{"formula": "O_i defect in amorphous In-Ga-Zn oxide, cation ratio In:Ga:Zn = 5:1:6", "case": "at a site where it rests at charge 0 as a peroxide ion, with O bonded to Ga at 1.88 Å, In at 2.37 Å, and O bonded to Zn at 2.01 Å, Zn at 2.12 Å, In at 2.36 Å", "xc": "DD-PBE0", "remark": "a learned potential made the glass; not checked against measurements, and a related check on crystals missed; one site in one model; includes a lasting rearrangement of the glass", "transition level below conduction band (0/-2) [eV]": 1.25, "transition level above valence band (0/-2) [eV]": 1.66}
{"formula": "O interstitial in amorphous InGaZnO4", "case": "at a site where it rests at charge 0 as a peroxide ion, with O bonded to Ga at 1.86 Å, and O bonded to Zn at 2.01 Å, In at 2.15 Å", "xc": "DD-PBE0", "remark": "a learned potential made the glass; not checked against measurements, and a related check on crystals missed; one site in one model", "transition level below conduction band (0/-2) [eV]": 1.33, "transition level above valence band (0/-2) [eV]": 2.18}
{"formula": "self-trapped holes (a peroxide at charge +2) in amorphous Ga-Zn oxide (Ga:Zn = 1:5)", "case": "on atoms within a few Å of an O site at the top of the valence band, originally bonded to Zn at 1.89 Å, Zn at 1.90 Å, Zn at 1.92 Å", "xc": "hybrid DFT (HSE06)", "remark": "a learned potential made the glass; not checked against measurements, and a related check on crystals missed; one site in one model", "transition level below conduction band (+2/0) [eV]": 1.92, "transition level above valence band (+2/0) [eV]": 0.66}
{"formula": "N on O's site in amorphous In-Zn oxide (In:Zn = 1:3)", "case": "at an O site originally bonded to Zn at 1.97 Å, Zn at 1.99 Å, Zn at 2.06 Å, In at 2.22 Å", "xc": "DD-PBE0", "remark": "a learned potential made the glass; not checked against measurements, and a related check on crystals missed; one site in one model", "transition level below conduction band (+1/-1) [eV]": 1.06, "transition level above valence band (+1/-1) [eV]": 1.79}
{"formula": "N occupying the oxygen site in amorphous 2:1:2 In-Ga-Zn oxide", "case": "threefold O site in the pristine host, with Zn at 1.98 Å and In at 2.08 and 2.09 Å", "xc": "HSE06 (relaxed in HSE06)", "remark": "a learned potential made the glass; not checked against measurements, and a related check on crystals missed; one site in one model", "transition level below conduction band (+1/0) [eV]": 0.92, "transition level below conduction band (0/-1) [eV]": 0.56, "transition level above valence band (+1/-1) [eV]": 1.52, "transition level above valence band (+1/0) [eV]": 1.35, "transition level above valence band (0/-1) [eV]": 1.70}
{"formula": "Cl on O's site in amorphous In-Ga-Zn oxide (In:Ga:Zn = 1:1:4)", "case": "mean over sites", "xc": "DD-PBE0", "remark": "a learned potential made the glass; not checked against measurements; some of its traps are shallow in r2SCAN, and may ionise in a larger cell", "transition level below conduction band (+1/-1) [eV]": -0.29}
{"formula": "O_i defect in amorphous In-Ga-Zn oxide, cation ratio In:Ga:Zn = 4:2:3", "case": "at a site where it rests at charge 0 as a peroxide ion, with O bonded to Ga at 1.96 Å, Zn at 2.07 Å, and O bonded to Zn at 2.19 Å, In at 2.29 Å, In at 2.37 Å", "xc": "DD-PBE0", "remark": "a learned potential made the glass; not checked against measurements, and a related check on crystals missed; a single hole may be bound too weakly; one site in one model", "transition level below conduction band (0/-1) [eV]": 0.08, "transition level below conduction band (-1/-2) [eV]": 1.52, "transition level above valence band (0/-1) [eV]": 3.02, "transition level above valence band (-1/-2) [eV]": 1.57}
{"formula": "F occupying the oxygen site in amorphous 3:1:1 In-Ga-Zn oxide", "case": "threefold O site in the pristine host, with Zn at 1.91 Å and In at 2.02 and 2.03 Å", "xc": "DD-PBE0", "remark": "a learned potential made the glass; not checked against measurements; one site in one model; the ion has left its site, so it's more like an interstitial near a neutral vacancy; includes a lasting rearrangement of the glass", "transition level below conduction band (+1/-1) [eV]": -0.83}
{"formula": "self-trapped holes (a peroxide at charge +2) in amorphous In-Ga-Zn oxide (In:Ga:Zn = 1:3:6)", "case": "on atoms within a few Å of an O site at the top of the valence band, originally bonded to Zn at 1.93 Å, Zn at 2.02 Å, Zn at 2.03 Å, Zn at 2.13 Å", "xc": "DD-PBE0", "remark": "a learned potential made the glass; not checked against measurements, and a related check on crystals missed; a single hole may be bound too weakly; one site in one model; includes a lasting rearrangement of the glass; a lower form of another sort isn't counted", "transition level below conduction band (+2/+1) [eV]": 1.64, "transition level below conduction band (+1/0) [eV]": 2.55, "transition level above valence band (+2/+1) [eV]": 2.07, "transition level above valence band (+1/0) [eV]": 1.16}
{"formula": "oxygen vacancy in amorphous mixed In–Zn oxide, metal ratio In:Zn = 1:2", "case": "mean value over samples", "xc": "HSE06 (relaxed in HSE06)", "remark": "a learned potential made the glass; not checked against measurements; the RPA puts such levels lower in energy; some of its traps are shallow in r2SCAN, and may ionise in a larger cell", "transition level below conduction band (+2/0, between each charge's most stable site) [eV]": -0.38}
{"formula": "N occupying the oxygen site in amorphous 1:1:2 In-Ga-Zn oxide", "case": "O site, d(Ga–O) = 1.86, 1.88 Å and d(Zn–O) = 1.99 Å in the defect-free cell", "xc": "hybrid DFT (HSE06)", "remark": "a learned potential made the glass; not checked against measurements, and a related check on crystals missed; the RPA puts such levels lower in energy; one site in one model; includes a lasting rearrangement of the glass", "transition level below conduction band (+1/-1) [eV]": 1.19}
{"formula": "oxygen interstitial (O_i) in amorphous In-Ga oxide with In:Ga = 3:1", "case": "peroxide site, bond lengths at q = 0: O(1)–Ga 1.95 Å, O(1)–In 2.22 Å, O(2)–Ga 1.93 Å, O(2)–In 2.33 Å", "xc": "HISS", "remark": "a learned potential made the glass; not checked against measurements, and a related check on crystals missed; one site in one model", "transition level below conduction band (0/-2) [eV]": 0.82, "transition level above valence band (0/-2) [eV]": 2.38}